{"formula": "Pb3Se2Te", "sg": "P2/m", "case": "(110) surface, 3.8 Å film", "xc": "HSEsol", "calculated VBM–CBM gap [eV]": 0.78}
{"formula": "Mn2FeCoN4", "sg": "I-4", "case": "Cd substituting for Co, 1 in 4", "xc": "DFT (r2SCAN)", "density of electronic states g(E) within roughly 0.4 eV on either side of the Fermi level [states/eV per atom]": 0.640}
{"formula": "Al2 Au7 Cu1", "sg": "I4/mmm, tetragonal", "xc": "SG4", "density of electronic states g(E) within roughly 0.2 eV on either side of the Fermi level [states/eV per atom]": 0.305}
{"formula": "Al5P3Sb2", "sg": "Imm2", "case": "neutral Sb interstitial, 50-atom cell, from the pure elements", "xc": "DFT (LDA)", "remark": "doubtful: it includes the strain energy of another functional's geometry", "energy of formation [eV]": 3.37}
{"formula": "Mo2 S8 Sn1 V1", "sg": "P3m1, trigonal", "xc": "DFT (r2SCAN)", "density of electronic states g(E) within roughly 0.4 eV on either side of the Fermi level [states/eV per atom]": 0.134, "spin polarization near the Fermi level [%]": -6.20, "maximum site-projected spin moment [μ_B]": 1.076}
{"formula": "Ge5 Se3 Sn1 Te3", "sg": "Cm, monoclinic", "case": "neutral vacancy on the germanium sublattice (site 1 of 5), 36-atom host supercell", "xc": "MS-PBEl", "calculated largest gap near EF [eV]": 0.588, "calculated occupied-unoccupied gap [eV]": 0.000}
{"formula": "Cd1 P1 Sb1", "sg": "C2, monoclinic", "xc": "DFT (r2SCAN)", "average electron effective mass [m_e]": 0.23}
{"formula": "scheelite LiLuF4", "case": "(101) face, 9.2 Å thin film", "xc": "DFT (LDA)", "calculated Eg^dir [eV]": 6.171, "measured": "bulk LiLuF4 (scheelite, I41/a): band gap 10.4 eV (single crystal)"}
{"formula": "Ge1 Pt10 Si4", "sg": "P-1, triclinic", "case": "arsenic replacing silicon (site 2 of 2), site fraction 1/8", "xc": "DFT (r2SCAN)", "substitution energy E_sub [eV]": 1.74}
{"formula": "Ga1 Ir3 Sc2", "sg": "P-3m1, trigonal", "case": "(10-10) face, 11.5 Å thin film", "xc": "hybrid DFT (HSE06)", "calculated VBM–CBM gap [eV]": 0.00}
{"formula": "C1 N2 Nb1 Ta2", "sg": "Cm, monoclinic", "case": "neutral vacancy on the carbon sublattice (next to 6 Ta), 36-atom host supercell", "xc": "DFT-PBEsol", "density of electronic states g(E) within roughly 0.4 eV on either side of the Fermi level [states/eV per atom]": 0.369}
{"formula": "Au1 Br7 Cs2", "sg": "I4/mmm, tetragonal", "case": "neutral vacancy on the bromine sublattice (next to 1 Br), 30-atom host supercell", "xc": "DFT-PBEsol", "net μ_spin per cell [μ_B]": 1, "maximum site-projected spin moment [μ_B]": 0.239}
{"formula": "Bi2SbTe", "sg": "R-3m", "case": "(11-20) surface, 13.8 Å film", "xc": "DFT (r2SCAN)", "work function φ [eV]": 4.09}
{"formula": "Ca1 Cl4 Mn1", "sg": "P2/m, monoclinic", "case": "free-standing 2D crystal, 2 layers thick", "xc": "rVV10", "cleavage energy [J m⁻²]": 0.23}
{"formula": "InGaSTe", "sg": "P-3m1", "xc": "MACE-MPA-0+D3(BJ) (machine-learned potential)", "polycrystalline shear modulus in the Voigt-Reuss-Hill approximation [GPa]": 7.79, "E_VRH [GPa]": 20.83, "elastic modulus C11 [GPa]": 42.86, "elastic modulus C12 [GPa]": 22.43, "elastic modulus C13 [GPa]": 10.48, "elastic modulus C33 [GPa]": 28.10}
{"formula": "Co3 Ta1", "sg": "I4/mmm, tetragonal", "case": "(100) face, 7.2 Å thin film", "xc": "HISS", "remark": "doubtful: it includes the strain energy of another functional's geometry", "surface energy σ [J m⁻²]": 1.64}